ZrWGe4 (P2), +1.5% equibiaxial strain in (001) | PET-MAD-S 1.6 (machine-learned potential) | energy relative to the unstrained cell: 6.948 meV/atom | mean in-plane stress, positive in tension: 4.375 GPa